When Ta2GaC (P63/mmc) is measured, the density is 13.05 g/cm³ (theoretical density from lattice parameters).
Q: What does r2SCAN give for Ta2GaC MAX phase in P63/mmc?
A: The crystallographic density D$_x$ is 13.00 g/cm^3, the energy above the convex hull of competing phases is -13 meV atom⁻¹, the cohesive energy E$_c$ is 7.17 eV atom⁻¹ and the total DOS at the Fermi energy is 0.38 per eV per atom.